{"compound": "bare W(110)", "system": "one impact of a neutral 25 eV Cl atom, incident along the normal, aimed at a point 0.1 Å from the highest W atom, on a line that passes 0.10 Å from W at the top and 1.48 Å from W 2.1 Å below the top, slab at 0 K, at the moment of the greatest force on the projectile", "method": "RPBE on r²SCAN geometries", "remark": "not checked against measurements; one trajectory, not a mean", "system potential energy measured from that of the unperturbed target and the free projectile [eV]": 22.40}